First-principles data

r²SCAN predicts that LaAg₂Zn₃ [P6/mmm, hexagonal] has a La 5d partial density of states at the Fermi level per eV per La atom of 1.16, a La 4f partial density of states at the Fermi level per eV per La atom of 0.13, an Ag 4d partial density of states at the Fermi level per eV per Ag atom of 0.047 and a Zn 3d partial density of states at the Fermi level per eV per Zn atom of 0.007.
r2SCAN+rVV10 predicts that Ca₂IrGa [R3m, rhombohedral] has a free-carrier plasma frequency of 3.89 eV, a Fermi velocity v_F (rms) of 5.09 ×10⁵ m/s, a figure of merit ρ_0λ of 17.6 ×10⁻¹⁶ Ω m², a lowest Drude plasma frequency of 3.72 eV, a plasma frequency along the direction where it is highest of 3.98 eV and a figure of merit ρλ along the optimal transport axis of 17.4 ×10⁻¹⁶ Ω m².
r2SCAN+rVV10 gives PbAmI₄ [C2/m, monoclinic] a nearest-neighbour bond length d(Am–I) of 3.22 Å and a nearest-neighbour bond length d(Pb–I) of 3.24 Å.
r²SCAN gives Hf₂Co₅AlB₂ [P4/mbm, tetragonal] a net spin magnetisation including spin-orbit coupling of 1.56 μB per formula unit.
r²SCAN gives Sr₂Mg₄Pt₃ [P-62m, hexagonal] an average net Bader charge per Sr atom of 1.35 e, an average net Bader charge per Mg atom of 1.45 e and an average net Bader charge per Pt atom of -2.84 e.
r2SCAN+rVV10 predicts that Rb₃CmP₂S₈ [P2₁, monoclinic] has an absolute local spin moment on curium including SOC of 6.57 Bohr magnetons and a net spin magnetisation including spin-orbit coupling of 6.84 μB per formula unit.
r²SCAN gives Y₂Sc₂Sn₂O [I4/mmm, tetragonal] a relative change in magnetic moment per unit volumetric strain, (dM/M)/(dV/V) of 0.79 and a hydrostatic bulk modulus of 85.0 GPa.
r2SCAN+U shifted to the HSE06 gap predicts that Rb₂LiVCl₆ [C2/m, monoclinic] has a long-wavelength refractive index of 1.73, a high-frequency dielectric constant of 2.98, a refractive index at a wavelength of 589 nm of 1.76, a double refraction at long wavelengths of 0.012, a birefringence value (Δn) at λ = 589 nm of 0.015 and an Abbe value of 27.